Simulation summary

Within DFT (PBE), LuYLa$_2$O$_6$ (space group No. 156) is found to have a static k value of 24. Within DFT (PBEsol), Cs3Cl2Br (space group Immm) (-3.6% uniaxial strain along [100], other dimensions held) is found to have a static k value of 6. neighborite (sodium magnesium fluoride) (ε$_{biax}$ = +2.25% in the (001) plane, all other strains zero) was studied in DFT (PBEsol), where its static k value equals 9. Within DFT (PBEsol), Zn$_2$CaP$_2$ (space group No. 164) (under biaxial strain of +2% in the (0001) plane) (remark: doubtful) is found to have a static k value of 20.